Calculated properties

Compound	Space group	Method	Remark	Energy of mixing ΔE$_{mix}$ (reference states: Ga$_{4}$GeAs$_{2}$Se and Al$_{4}$GeAs$_{2}$Se, both in space group I$\bar{4}$2m) [meV/atom]
Ga$_{3}$AlGeAs$_{2}$Se	Cm	r2SCAN+D3(BJ)-ATM+SOC	doubtful: it includes the strain energy of another functional's geometry	0.612